Calculated properties

Crystal, Space group, Method, Result
Hf4 Ti1 Zn5, "P4/mmm, tetragonal", DFT (r2SCAN), elastic constant (C11) 156 GPa; elastic constant (C12) 107 GPa; elastic constant (C13) 106 GPa; elastic constant (C33) 158 GPa; elastic constant (C44) 90.6 GPa; elastic constant (C66) 94.0 GPa
CaCuGeO4·H2O, "P21/c, monoclinic", DFT (r2SCAN), energy of formation -1.75 eV per atom
CdAlCl4, P-1, r²SCAN + spin-orbit coupling, valence spin splitting 0.00 meV; valence spin splitting coefficient α 0.00 eV Å; conduction spin splitting 0.00 meV; conduction spin splitting coefficient α 0.00 eV Å
CuCdF6, R-3, DFT (r2SCAN), field gradient Vzz (F) 24.2 ×10²¹ V/m²; field gradient's asymmetry (F) 0.18